According to r²SCAN, an O atom (bonded to 2 In and 1 Ga; 3.13 Å from the defect) at an O vacancy (charge 0; the missing O was bonded to 1 Ga and 3 Zn; nearest metals Ga at 1.6 Å, Zn at 1.8 Å, Zn at 1.8 Å, Zn at 3.1 Å and Ga at 3.4 Å) in amorphous InGaZnO<sub>4</sub> cooled from the melt at 3 K/ps (remark: such values missed their lab check; a learned potential made the glass) has a ¹⁷O quadrupole coupling constant (C_Q) of 3.95 MHz and a quadrupolar asymmetry of 0.47.